Simulation summary

Ru₅Pt₃Ag₂ in Cmmm, [100] axis strained uniaxially by -1.5% by CHGNet 0.3.0 (machine-learned potential) → ΔE vs. the undeformed cell 0.548 meV atom⁻¹, σ (uniaxial, tension positive) -0.809 GPa
BiAl₃O₆ in R3 by SevenNet-0 (machine-learned potential) → lowest zone-centre optic mode frequency (negative when imaginary) 118.2 cm^-1
gamma′-NbCo₃ by PBEsol → elastic stiffness coefficient c44 181.8 GPa, Poisson's ratio νH in the Hill approximation 0.265, polycrystalline longitudinal sound velocity 6.863 km/s, vt (polycrystal) 3.882 km/s, θD from the mean sound velocity 569.4 K
fcc platinum by r2SCAN → incompressibility 265 GPa; vs experimental value: bulk modulus = 277 GPa (isothermal)